compound  space group  system  functional  remark  result
Mg2ZnO3  Immm  -  DFT-PBEsol  -  highest phonon frequency at q = 0 for the cell used in the calculation 542.7 1/cm
RbNbO3  P4mm  -  hybrid DFT (HSE06)  -  highest phonon frequency at q = 0 for the cell used in the calculation 922.2 1/cm
rock-salt BaTe  Fm-3m  -  DFT-PBEsol  -  highest phonon frequency at q = 0 for the cell used in the calculation 103.1 1/cm
Ba2CaScSb2  P-4m2  -  DFT-PBEsol  -  highest phonon frequency at q = 0 for the cell used in the calculation 213.5 1/cm; mixing enthalpy with respect to P4/nmm BaCaSb and P4/nmm BaScSb 50.08 meV/atom
Ta3Pt2  Fmmm  -  EAM (force field)  doubtful: it relaxed to a cell whose proportions differ from the given one's by over 8%  highest phonon frequency at q = 0 for the cell used in the calculation 160.7 1/cm
BaCaSb  I4/mmm  -  DFT-PBEsol  -  highest phonon frequency at q = 0 for the cell used in the calculation 217.3 1/cm
Sn5PbS2Se2Te2  Amm2  -  DFT-PBEsol  -  highest phonon frequency at q = 0 for the cell used in the calculation 179.2 1/cm
K6Au2Se3S  R3  -  DFT (r2SCAN)  -  highest phonon frequency at q = 0 for the cell used in the calculation 330.5 1/cm; mixing enthalpy with respect to R-3c K3AuSe2 and R-3c K3AuS2 1.258 meV/atom
WSe2  R-3m  -  rVV10  -  highest phonon frequency at q = 0 for the cell used in the calculation 250.4 1/cm
La2CoNiO6  R-3  -  MACE-MPA-0 (machine-learned potential)  -  highest phonon frequency at q = 0 for the cell used in the calculation 384.0 1/cm; mixing enthalpy with respect to R-3c LaNiO3 and R-3c LaCoO3 -24.27 meV/atom
HfV2Mn  Immm  -  PET-OMat-S (machine-learned potential)  -  highest phonon frequency at q = 0 for the cell used in the calculation 269.3 1/cm
Mn3PtAs  P-4m2  -  SevenNet-0 (machine-learned potential)  -  highest phonon frequency at q = 0 for the cell used in the calculation 317.1 1/cm
ZnTaNO2  I4/mcm  -  MACE-MPA-0+D3(BJ) (machine-learned potential)  -  highest phonon frequency at q = 0 for the cell used in the calculation 961.3 1/cm
Zr4CoPd  I422  -  PET-OMat-S (machine-learned potential)  -  highest phonon frequency at q = 0 for the cell used in the calculation 205.3 1/cm
PtMn  P4/mmm  +1.6% uniaxial strain along [001]  MACE-MPA-0 (machine-learned potential)  -  highest phonon frequency at q = 0 for the cell used in the calculation 222.9 1/cm; E_strain 1.489 meV/atom; uniaxial stress (+ tensile, − compressive) 2.042 GPa
RbCu2AgTeSe  Cm  -  DFT-PBEsol  -  highest phonon frequency at q = 0 for the cell used in the calculation 311.6 1/cm; mixing enthalpy with respect to P3m1 RbCu3TeSe and P3m1 RbAg3TeSe -4.65 meV/atom; harmonic average of the effective mass of holes over crystal directions 0.475 m0; Hill-averaged shear modulus GH 9.23 GPa; Hill-averaged Young's modulus 23.27 GPa; Voigt-Reuss-Hill Poisson ratio ν_VRH 0.261
YGaBAs3  C2221  -  DFT (r2SCAN)  -  highest phonon frequency at q = 0 for the cell used in the calculation 554.9 1/cm
ZnSiP2  P-4m2  -  hybrid DFT (HSE06)  -  highest phonon frequency at q = 0 for the cell used in the calculation 520.6 1/cm
NbCr2  I41/amd  -  PET-OMat-S (machine-learned potential)  -  highest phonon frequency at q = 0 for the cell used in the calculation 390.3 1/cm
Zr2N2Se  C2/m  -  hybrid DFT (HSE06)  -  highest phonon frequency at q = 0 for the cell used in the calculation 682.6 1/cm
PbHgS2  C2/m  -  r2SCAN+rVV10  -  highest phonon frequency at q = 0 for the cell used in the calculation 244.5 1/cm
ScSb3Ga4O12  P2  -  hybrid DFT (HSE06)  -  highest phonon frequency at q = 0 for the cell used in the calculation 796.6 1/cm
Ba5PbSr2Ta4O18  P-6  -  hybrid DFT (HSE06)  -  highest phonon frequency at q = 0 for the cell used in the calculation 824.7 1/cm
SrNiAgSi2  F222  -  MACE-MPA-0 (machine-learned potential)  -  highest phonon frequency at q = 0 for the cell used in the calculation 337.8 1/cm